[ωB97M-V//ωB97X-D3(BJ)] bond cleavage in gaseous CF3CN⁻ yielding CF2CN⁻ and a neutral F atom, parent molecule: trifluoroacetonitrile (remark: not checked against measurements): energy of dissociation at 0 K = 3.13 eV
[transition-state theory on optB88-vdW//r2SCAN+rVV10] clean Ru(0001), reaction RuO4 → RuO3* + O* at a full inhibitor layer of acetylacetone (enol) (bound by Hacac → C5H7O2* + ½ H2; 2.5 per nm²), less one molecule per cell,, 10 Pa gas pressure, 1.57 nm² cell (remark: not checked against measurements; with estimated vibrations): log10 of the fraction of impinging molecules that react at 250 °C = 0.0
[r2SCAN+SOC] Sr3Li2 (P42/mnm, no. 136), r2SCAN lattice parameters and atomic positions (remark: the structure isn't fully relaxed): average Fermi velocity = 3.89 ×10⁵ m/s
[r2SCAN+rVV10] a free-standing (101) film of 8 cation layers cut from polar orthorhombic (Pca21) ZrO2, polar axis c, with 4 H2O taken up on each face and 1 × (H⁺ taken off on the positive face and H⁺ added on the negative face) per 37 Å² cell (remark: not checked against measurements): ⟨q_Bader⟩ of cations in cation layer 1 (numbered from the surface that P points to) = 2.69 e, ⟨q_Bader⟩ of cations in cation layer 2 (numbered from the surface that P points to) = 2.67 e, ⟨q_Bader⟩ of cations in cation layer 3 (numbered from the surface that P points to) = 2.68 e, ⟨q_Bader⟩ of cations in cation layer 4 (numbered from the surface that P points to) = 2.68 e, ⟨q_Bader⟩ of cations in cation layer 5 (numbered from the surface that P points to) = 2.68 e, ⟨q_Bader⟩ of cations in cation layer 6 (numbered from the surface that P points to) = 2.68 e
[scalar-relativistic r2SCAN] an isolated pair of neutral Mn and Au atoms, lowest electronic state found, spin-unrestricted: number of unpaired electrons (nα − nβ) at r = 1.4 Å = 4, number of unpaired electrons (nα − nβ) at r = 1.5 Å = 4, number of unpaired electrons (nα − nβ) at r = 1.6 Å = 6, number of unpaired electrons (nα − nβ) at r = 1.8 Å = 6, number of unpaired electrons (nα − nβ) at r = 2 Å = 6, number of unpaired electrons (nα − nβ) at r = 2.2 Å = 6
[DD-r2SCAN] 4H-silicon carbide, substitutional Ir impurity at the Si site (IrSi), Si_h site, net magnetic moment 1 μB when the charge is 0 and 2 μB when it is -1 (remark: such values missed their lab check): Franck–Condon shift dFC in charge state 0, from the geometry of charge state -1 = 0.30 eV, HR factor, q = 0, starting at the q = -1 geometry = 3.9, effective phonon energy at charge 0, 0/-1 configuration coordinate = 65 meV, Franck–Condon shift dFC in charge state -1, from the geometry of charge state 0 = 0.30 eV, HR factor, q = -1, starting at the q = 0 geometry = 3.9, effective phonon energy at charge -1, 0/-1 configuration coordinate = 66 meV
[r²SCAN] interstitial O near the interface of Si4O5N2 on Si(001), 0.5 Å into the Si from interface 2, bonded to 2 Si at charge 0 (remark: one site in one model; shallow levels aren't counted): most stable charge state over the full Si bandgap = 0.00 e
[HSE06 on r2SCAN geometries] amorphous Ga-Zn mixed oxide with a molar Ga-to-Zn ratio of 1:5, O atom (neighbours Ga at 1.79 Å (which has 4 O), Zn at 1.92 Å (3 O), Zn at 1.93 Å (4 O); 2.71 Å from the defect) at an O vacancy (charge 0; the missing O was bonded to 1 Ga and 2 Zn; nearest metals Ga at 1.6 Å, Zn at 1.6 Å, Zn at 1.7 Å, Zn at 3.2 Å and Ga at 3.3 Å) (remark: such values missed their lab check; a learned potential made the glass): ¹⁷O QCC (C_Q) = 4.05 MHz, electric field gradient asymmetry parameter = 0.69
[r2SCAN+rVV10] HfF4(100), reaction Hf* + 4 F* + 2 Hacnac(g) → Hf vacancy + HfF2(acnac)2(g) + 2 HF(g) (acnac = 4-iminopent-2-en-2-olate) at a top Hf atom (originally bonded to 6 F), 1.52 nm² cell (remark: this method missed its lab check on which materials etch): ΔE_overall per atom removed = 3.39 eV
[rev-vdW-DF2//r2SCAN+rVV10] amorphous HfO2 with 6.7 OH/nm², butylphosphonic acid adsorbed, cell footprint 1.19 nm² (remark: not checked against measurements; one patch of a glass that a learned potential made): energy of molecular adsorption, with negative values meaning bound = -1.91 eV
[r2SCAN molecular dynamics] (100) face of Si0.5Ge0.5, 2×1 reconstructed and covered with one hydrogen per dimer atom, after gaining 1.6 HCl units per square nanometer, recoil ejection of SiH2 from the surface, kick along the outward normal to the group SiH2 as a whole, which has 1 Si-Si and 1 Si-Ge bonds to the surface and whose Si lies 1.87 Å below the highest atom, 1.22 nm² cell at 0 K, one trajectory after a recoil of 5.673 eV: maximum atomic displacement in the slab as the SiH2 clears the surface = 0.63 angstrom
[HSE06 on r2SCAN geometries] amorphous InGaZnO_x (In/Ga/Zn molar ratio 1/1/4), Zn atom (bonded to 4 O; 2.95 Å from the defect) at an O vacancy holding one H (charge +1; as H on metal; the missing O was bonded to 1 In, 1 Ga and 1 Zn; nearest metals In at 1.8 Å, Zn at 2.5 Å, Ga at 2.6 Å, In at 3.2 Å and Zn at 3.4 Å) (remark: such values missed their lab check; a learned potential made the glass): ⁶⁷Zn quadrupolar coupling constant C_Q = 26.4 MHz
[r²SCAN] amorphous InGaZnO_x (In/Ga/Zn molar ratio 2/1/2), O atom (bonded to 1 Ga and 3 Zn; 2.84 Å from the defect) at an O vacancy (charge 0; the missing O was bonded to 1 In, 1 Ga and 2 Zn; nearest metals Zn at 1.6 Å, Ga at 1.8 Å, Zn at 1.8 Å, In at 2.9 Å and Zn at 3.4 Å) (remark: such values missed their lab check; a learned potential made the glass): ¹⁷O QCC (C_Q) = -3.01 MHz, electric field gradient asymmetry parameter = 0.64
[ωB97M-V//ωB97X-D3(BJ)] gaseous Mo(MeCp)(CO)2(NO), name: dicarbonyl(methylcyclopentadienyl)(nitrosyl)molybdenum: weight of Mo-centered 4d orbitals in the vertical-ionization hole orbital = 62 %, weight of C-centered 2p orbitals in the vertical-ionization hole orbital = 20 %, weight of O-centered 2p orbitals in the vertical-ionization hole orbital = 16 %, RMS radius of the vertically ionized orbital = 1.8 angstrom
[HSE06-D3(BJ)//r2SCAN+rVV10] β-Si3N4(0001) with 6.0 NH2 and 6.0 NH per nm², reaction N-H* + SiMe3(NMe2) → N-SiMe3* + HNMe2 (first ligand exchange), 1.50 nm² cell (remark: not checked against measurements): reactant adsorption energy (negative if bound) = -0.58 eV, energy of the separated products relative to the separated reactants = -0.52 eV, reaction energy to the adsorbed product state, referenced to the separated reactants, before desorption = -0.88 eV, desorption energy E_des (gaseous product) = 0.35 eV
[transition-state theory on r2SCAN+rVV10] H-covered Si(110), reaction Si3H8(g) + H* → Si2H5* + SiH4(g) (exchange with a surface group; the molecule's Si atom gives one of its own H atoms to the leaving group, and takes the surface's) at a surface Si atom, 1.25 nm² cell (remark: not checked against measurements): log10(k/s⁻¹) from the adsorbed state at 800 °C = 4.1
[r²SCAN] Ta2N (P-31m), H migration by the interstitial mechanism, at the highest saddle for diffusion in three dimensions, H next to 4 Ta and 3 N (remark: rough, from a coarse k-mesh): V_rel = 2.5 Å³
[HSE] alpha-alumina (R-3c, no. 167), Ru interstitial (Ru(i)), lowest-energy configuration for each charge state (remark: not checked against measurements): (3+/2+) CTL above the VBM = 1.84 eV, rate of change with pressure of ET − EV for the (+3/+2) level = -22 meV/GPa, pressure coefficient of EC − ε(+3/+2) = 73 meV/GPa
[GGA-PBEsol] Ge(100)-(2×1), with one OH and one H on each dimer, and every OH on the same side of the row, band of the twist of CH2 bonded to C and N (mixed with the rock of CH3 bonded to C; the lower in wavenumber of 2 such; 2 modes per cell) at the reacting site after the step O-H* + Hf(NEtMe)4 → O-Hf(NEtMe)3* + HNEtMe, 1.3 nm² cell (remark: not checked against measurements; the product may have lower forms; rough, from few k-points): IIR per cell (in-plane, x + y) = 14 km/mol
[r²SCAN] V_O with 2 Y replacing 2 adjacent Hf near the a-HfO2/a-InGaZnO4 interface, distance from interface 1 into the amorphous HfO2: 0.0 Å (remark: one site in one model; one charge is only metastable; includes a wider rearrangement of the stack; the same calculation in HSE06 missed its lab check): defect level (-1/-2) above EV of a-InGaZnO4 = 1.76 eV
[r2SCAN+rVV10] I-covered Ir(111) at a coverage of 5.2 I atoms/nm², starting from the clean surface, reaction 1/2 I2(g) → I(surface), simulation cell with a 0.76 nm² cross-section parallel to the surface (remark: this method missed its lab check): mean energy change of the reaction on going from zero to this coverage = -2.13 eV, ΔEr averaged over the coverage interval starting at 3.9 nm⁻² and ending at this coverage = -2.01 eV
[scalar-relativistic r2SCAN] an isolated pair of neutral Ca and Cs atoms, lowest electronic state found: HOMO level at 3.25 Å separation = -2.07 eV, HOMO level at 3.5 Å separation = -1.92 eV, HOMO level at 3.75 Å separation = -2.28 eV, HOMO level at 4 Å separation = -2.31 eV
[r2SCAN+rVV10] amorphous SiO2 with 4.1 OH/nm², bis(ethylcyclopentadienyl)ruthenium adsorbed on a full inhibitor layer of HCOOH (bound by HCOOH + OH* → CHO2* + H2O; 4.1 per nm²), less one molecule per cell,, cell footprint 1.45 nm² (remark: not checked against measurements; one patch of a glass that a learned potential made; the slab has a lower form): energy of molecular adsorption, with negative values meaning bound = -0.88 eV
[ωB97M-V//ωB97X-D3(BJ)] gaseous Sn(iPr)(NMe2)3, name: tris(dimethylamido)(isopropyl)tin: cation relaxation energy (E_relaxed − E_neutral geometry) = -0.51 eV
[r2SCAN+rVV10//rev-vdW-DF2] I transfer to the surface, SiI3OC(CH3)(CHC(CH3)(O))* → SiI2OC(CH3)(CHC(CH3)(O))* + I*, on Ni/Si-terminated NiSi(111) (remark: the same calculation in rev-vdW-DF2 missed its lab check; a lower, chelated state may have been missed; the barrier may be too low, as DFT didn't follow the whole path): reaction barrier measured from the adsorbed reactant = 0.13 eV
[PBE0-D3(BJ)//ωB97X-D3(BJ)] the gas-phase dissociative electron attachment e⁻ + SiMe2(NC4H8) → SiMe(NC4H8)⁻ + CH3, ligand: pyrrolidino (remark: not checked against measurements): thermodynamic threshold energy at 0 K = 2.18 eV
[LAK on r2SCAN geometries] a-InGaZnO4 (cooling rate 270 K/ps), O atom (bonded to 1 In, 1 Ga and 1 Zn; 2.89 Å from the defect) at an O vacancy (charge 0; the missing O was bonded to 1 In, 1 Ga and 1 Zn; nearest metals Ga at 1.6 Å, In at 2.4 Å, Zn at 2.5 Å, Zn at 2.8 Å and In at 3.0 Å) (remark: such values missed their lab check; a learned potential made the glass; it may ionize in a larger cell): ¹⁷O QCC (C_Q) = 5.33 MHz
[r2SCAN+rVV10//rev-vdW-DF2] NbI adsorbed on Si-terminated NbSi2(10-12) (remark: the same calculation in rev-vdW-DF2 missed its lab check): formation energy E_f with respect to solid niobium and gaseous HI and H2 = -2.28 eV
[LDA] h-BN-like GaN with 33.3% Dy substitution on the cation sublattice, layers constrained to be planar, fully relaxed, single Ga32Dy16N48 SQS (remark: not checked against measurements): energy relative to the wurtzite phase = 246.9 meV per formula unit
[B2GP-PLYP-D3(BJ)//ωB97X-D3(BJ)] gas-phase TiF(OH)2 fragmentation yielding TiF(OH) and OH (remark: not checked against measurements): 0 K bond dissociation energy = 5.13 eV
[HSE06 on r2SCAN geometries] amorphous InGaZnO_x (In/Ga/Zn molar ratio 3/1/2), O atom (bonded to 2 In, 1 Ga and 1 Zn; 3.37 Å from the defect) at an O vacancy holding one H (charge +1; as H on metal; the missing O was bonded to 4 In; nearest metals In at 2.1 Å, In at 2.3 Å, In at 2.3 Å, In at 2.5 Å and Ga at 3.5 Å) (remark: such values missed their lab check; a learned potential made the glass): ¹⁷O QCC (C_Q) = 2.56 MHz
[LAK on r2SCAN geometries] amorphous Ga-Zn oxide (Ga:Zn = 2:1), O atom (bonded to 2 Ga and 2 Zn at 1.86 to 2.11 Å), defect-free, quenched sample 2 (remark: such values missed their lab check; a learned potential made the glass): ¹⁷O QCC (C_Q) = 3.33 MHz